First-principles data

HSE06 predicts that Ac2Ge2O7 (space group Fd-3m) (carriers: holes) has a HSE06 hole effective mass along the lightest direction of 0.99 mₑ, a maximum effective mass of holes over all directions with the HSE06 hybrid functional of 0.99 mₑ, a valence-band DOS effective mass md* from HSE06 of 0.85 mₑ, an assured HSE06 hole DOS effective mass of 0.85 mₑ, a p-type Fermi surface complexity factor calculated with the HSE06 hybrid functional of 0.8 and an assured p-type complexity factor at the HSE06 level of 0.8.
HSE06 predicts that C₁₈H₅ (space group P2/m) (carriers: holes) has a HSE06 hole effective mass along the lightest direction of 0.11 mₑ, a valence-band DOS effective mass md* from HSE06 of 0.92 mₑ, an assured HSE06 hole DOS effective mass of 0.92 mₑ, a p-type Fermi surface complexity factor calculated with the HSE06 hybrid functional of 5.0, an assured p-type complexity factor at the HSE06 level of 5.0 and a min[E_VB1(k) − E_VB2(k)] for the top two valence bands near the VBM (HSE06) of 0.28 eV.
HSE06 gives ZnSiAs2 (space group Pmc21) (carriers: holes) a HSE06 hole effective mass along the lightest direction of 0.14 mₑ, a maximum effective mass of holes over all directions with the HSE06 hybrid functional of 0.93 mₑ, an assured HSE06 hole DOS effective mass of 0.43 mₑ, a p-type Fermi surface complexity factor calculated with the HSE06 hybrid functional of 1.6, an assured p-type complexity factor at the HSE06 level of 1.6 and a min[E_VB1(k) − E_VB2(k)] for the top two valence bands near the VBM (HSE06) of 0.35 eV.